CoIr2Mo in Cmcm, No. 63, Ni_Co, sublattice concentration 1/8
functional: DFT-r2SCAN
a: 5.406 Å
unit-cell parameter b: 9.294 Å
cell length c: 4.280 Å
avg. dopant–NN distance (12 neighbors): 2.667 Å
volume change per atom: 0.142 %

(100)-oriented As2Pd8Sn surface in P-1, No. 2, film thickness 8.9 Å
functional: DFT-HSE06
remark: doubtful: it includes the strain energy of another functional's geometry
γ_surf: 1.1 J/m²

AuCu2In4Ni5 in P3m1, No. 156, Co_Cu (next to 3 Au, 5 In and 6 Ni), sublattice concentration 1/6
functional: DFT-r2SCAN
substitutional energy: 0.3 eV

Al2Ga3N2P3 in Cm, No. 8, neutral V_Ga (site 1 of 3), 30-atom simulation cell, with respect to the elemental phases
functional: DFT-r2SCAN
formation energy: 3.8 eV

F6PdSb in Fm-3m, No. 225, neutral V_Sb, 32-atom simulation cell, with respect to the elemental phases
functional: DFT-PBEsol
formation energy: 6.6 eV

AsAuTe in Pca21, No. 29
functional: r2SCAN+rVV10
calculated largest energy gap near the Fermi level: 0.385 eV
calculated HOMO-LUMO energy gap ΔEHL: 0.385 eV

Sr2FeNbO6 in Fm-3m
functional: DFT-r2SCAN
remark: not the ground state
a: 7.953 Å

S2Sn in C2/m, No. 12, Bi_S, sublattice concentration 1/24
functional: N12-SX
calculated largest energy gap near the Fermi level: 1.436 eV
calculated HOMO-LUMO energy gap ΔEHL: 1.436 eV
total spin magnetic moment of the cell: 1 Bohr magnetons
largest on-site spin moment: 0.444 Bohr magnetons
lab value: undoped S2Sn (P-3m1): band gap = 2.31 eV

Mg3ZnSe4 in P-43m, Te substituting for Se, 12.5% Te
functional: r2SCAN+SOC
calculated largest energy gap near the Fermi level: 2.225 eV
calculated HOMO-LUMO energy gap ΔEHL: 2.225 eV

LaPt2Zn4 in P42/mnm, No. 136
functional: TM
remark: doubtful: it includes the strain energy of another functional's geometry
ΔEf: -0.6 eV/atom

In4GaAsSb4 in Imm2, (010) surface, 9.0 Å film
functional: DFT (LDA)
electron affinity (EA): 4.2 eV

La2NiTiO6 in P21/c, (010) surface, 11.1 Å film
functional: DFT-r2SCAN
largest on-site spin moment: 1.659 Bohr magnetons